DFT results

Q: What does MACE-MPA-0+D3(BJ) (machine-learned potential) give for tetragonal CdLiPO₄ in I4̄, #82?
A: The enthalpy of formation is -2.2 eV/atom.

Task: estimate the HSE06 result for monoclinic ordered La₂Sc₂Se₀.₅S₀.₅ in C2/m, #12.
Answer: enthalpy of formation -0.6 eV/atom

Task: estimate the AM05 result for CoCu5 in Cmmm (remark: doubtful: it includes the strain energy of another functional's geometry).
Answer: enthalpy of formation 0.1 eV/atom

Q: What does PET-OMAD-S (machine-learned potential) give for orthorhombic CuSb₂ in Pnnm, #58?
A: The enthalpy of formation is 0.1 eV/atom.

Q: What does PBEsol give for tetragonal PtRh₂Cu in I4/mmm, #139?
A: The enthalpy of formation is 0.0 eV/atom.

Task: estimate the LDA result for tetragonal BeZnGe₂Bi₄ in I4̄, #82 (remark: doubtful: it includes the strain energy of another functional's geometry).
Answer: enthalpy of formation 0.2 eV/atom

Task: estimate the PBEsol result for orthorhombic CsFr₃Br₄Cl₄ in Amm2, #38.
Answer: enthalpy of formation -1.4 eV/atom

Task: estimate the rVV10 result for rhombohedral Sc₂GeTe₄ in R3̄m, #166.
Answer: enthalpy of formation -0.3 eV/atom

Q: What does PET-OMat-S (machine-learned potential) give for rhombohedral Sn₃In₃SrBa₂H₃ in R3, #146?
A: The enthalpy of formation is -0.4 eV/atom.

Q: What does WC give for ScZr2AgCu2Al3 in Amm2?
A: The enthalpy of formation is -0.4 eV/atom.

Task: estimate the PET-OMat-S (machine-learned potential) result for tetragonal ordered Cs₀.₅Rb₀.₅HBr₂ in I422, #97.
Answer: enthalpy of formation -1.2 eV/atom

Q: What does rev-vdW-DF2 give for GaMo₂C MAX phase in P6₃/mmc, #194?
A: The enthalpy of formation is -0.2 eV/atom.